## CuAg3Cd2Ge2Te8 (space group C2, No. 5)
DFT-PBEsol results
mean distance from Cu to its 4 nearest neighbours: 2.551 Å
mean distance from Ag to its 4 nearest neighbours: 2.716 Å

## Al6N5P (space group P31m, No. 157)
HSEsol results
theoretical widest gap near the Fermi level: 4.439 eV
theoretical gap between filled and empty levels: 4.439 eV

## KN3 (11-20) (space group R-3m, No. 166), 10.3 Å slab
LAK results
electron affinity: 0.89 eV

## Pb8S4Se3Te (space group P-1, No. 2), neutral lead vacancy (site 3 of 4), periodic cell with 32 atoms
DFT-r2SCAN results
theoretical widest gap near the Fermi level: 0.969 eV
theoretical gap between filled and empty levels: 0.000 eV

## Cd4SnGe3As8 (space group C2, No. 5)
optB86b-vdW results
remark: doubtful: it includes the strain energy of another functional's geometry
formation energy: -0.04 eV per atom

## HgZn2S3 (space group R3)
DFT-HSE06 results
theoretical widest gap near the Fermi level: 2.001 eV
theoretical gap between filled and empty levels: 2.001 eV

## alpha′-Ag3In (space group Pm-3m, No. 221), ruthenium-on-silver substitution, 1 of 24 replaced
DFT (LDA) results
density of states within about 0.4 eV of the Fermi level: 0.373 states/eV per atom

## Ti2Ni2Sn (100) (space group P42/mnm, No. 136), 13.5 Å slab
DFT-r2SCAN results
work function: 3.85 eV

## ordered Hf0.5Zr0.5Ag (110) (space group P4mm, No. 99), 12.1 Å slab
DFT-r2SCAN results
mean distance to the nearest neighbour: 2.854 Å
distance between the film's outermost nuclei: 9.888 Å
shortest distance between two atoms: 2.774 Å

## In2SiO5 (space group P-1, No. 2), lead-on-indium substitution (site 4 of 4), 1 of 8 replaced
DFT (LDA) results
remark: doubtful: it includes the strain energy of another functional's geometry
substitution energy: 2.62 eV

## Sc3Ru2Cu (110) (space group P4/mmm, No. 123), 6.8 Å slab
DFT-PBEsol results
work function: 4.13 eV

## In6NAs5 (space group Cm, No. 8), silicon-on-arsenic substitution (site 2 of 3), 1 of 15 replaced
DFT-r2SCAN results
lattice constant a: 7.173 Å
lattice constant b: 12.59 Å
lattice constant c: 7.239 Å
mean distance from the doped site to its 4 nearest neighbours: 2.584 Å
change in volume per atom: -0.131 %

## Zr6VGa2, film with its surfaces parallel to the (10-10) planes, ≈13-Å-thick layer with the outermost Ga substituted by In, indices in the ordered crystal's lattice basis
DFT-r2SCAN results
density of states within about 0.2 eV of the Fermi level: 1.093 states/eV per atom

## Sr2Pt3Zn4In (space group C222, No. 21)
DFT-r2SCAN results
density of states within about 0.4 eV of the Fermi level: 0.380 states/eV per atom

## Ti5Ni3 (110) (space group P4/mmm, No. 123), 8.4 Å slab
DFT-PBEsol results
density of states within about 0.2 eV of the Fermi level: 1.157 states/eV per atom

## Al2TeSe4 (space group I4/m), (101) surface, 9.7 Å film
DFT-HSE06 results
surface energy: 0.24 J/m²